Calculated properties

reaction Ru(cyclo[C(CH(CH2)(CH3))CHCHC(CH3)CHCH])(chd)* → Ru(chd)* + cyclo[C(CH(CH2)(CH3))CHCHC(CH3)CHCH]* on Ru(10-15), chd: 1,3-cyclohexadiene by rev-vdW-DF2 (remark: the barrier may be too low, as DFT didn't follow the whole path) -> stretched Ru-C bond length in the TS geometry (bond breaking) 2.55 angstrom, rigid-slab imaginary frequency at the first-order saddle point, given as a positive number 130 1/cm, total net Bader charge of the adsorbed species in the TS geometry -0.87 e, zero-point energy correction to the forward activation energy -0.01 eV